The (121) surface of NdFeO3 (Pnma) (on: cation) was studied in r2SCAN+U (remark: with the H2O split), where its cation-site H2O adsorption energy equals -1.63 eV and its E_ads(CO) − E_ads(H2O) on a metal or metalloid ion equals 1.26 eV.

Within r²SCAN, the Ga4BaO7 (001) surface (C2/c) (remark: with the H2O split) is found to have a cation-site H2O adsorption energy of -1.99 eV.

the NpSm6O12 (0001) surface (R-3) was studied in r²SCAN (remark: with the H2O split), where its cation-site H2O adsorption energy equals -1.61 eV and its E_ads(H2O) − E_ads(NH3) on a metal or metalloid ion equals -0.87 eV.

Within r2SCAN+U, the (110) surface of La3VO6 (Cmc21) (remark: with the H2O split) is found to have a cation-site H2O adsorption energy of -1.48 eV and an E_ads(CO) − E_ads(H2O) on a metal or metalloid ion of 1.20 eV.

Within r²SCAN, the NaNdS2O8 (010) surface (P-1) (on: cation) is found to have a cation-site H2O adsorption energy of -1.05 eV, a cation-site NH3 adsorption energy of -1.10 eV and an E_ads(H2O) − E_ads(NH3) on a metal or metalloid ion of 0.05 eV.

the CdMg5O6 (131) surface (C2/m) was studied in r²SCAN, where its cation-site H2O adsorption energy equals -0.69 eV, its cation-site NH3 adsorption energy equals -0.61 eV and its E_ads(H2O) − E_ads(NH3) on a metal or metalloid ion equals -0.08 eV.

the VIn3O6 (111) surface (Ia-3) (on: cation) was studied in r2SCAN+U, where its cation-site H2O adsorption energy equals -1.00 eV.

the Ir3Ba2O8 (100) surface (C2/m) was studied in r²SCAN, where its cation-site H2O adsorption energy equals -0.95 eV, its cation-site NH3 adsorption energy equals -0.74 eV and its E_ads(H2O) − E_ads(NH3) on a metal or metalloid ion equals -0.21 eV.

Within r²SCAN, the TaGa3Sr3Si2O14 (10-10) surface (P321) (remark: with the H2O split) is found to have a cation-site H2O adsorption energy of -1.75 eV.

the FeSrTeO6 (10-1) surface (C2) (on: cation) was studied in r2SCAN+U, where its cation-site H2O adsorption energy equals -1.15 eV, its cation-site NH3 adsorption energy equals -0.99 eV and its E_ads(H2O) − E_ads(NH3) on a metal or metalloid ion equals -0.16 eV.

the Ti4Cr2Ba2O13 (20-1) surface (C2/m) was studied in r2SCAN+U, where its cation-site H2O adsorption energy equals -1.42 eV, its cation-site CO adsorption energy equals -0.86 eV and its E_ads(CO) − E_ads(H2O) on a metal or metalloid ion equals 0.56 eV.

Within r²SCAN, the (010) surface of FeNb2O6 (Pbcn) is found to have a cation-site H2O adsorption energy of -1.38 eV, a cation-site NH3 adsorption energy of -1.45 eV and an E_ads(H2O) − E_ads(NH3) on a metal or metalloid ion of 0.07 eV.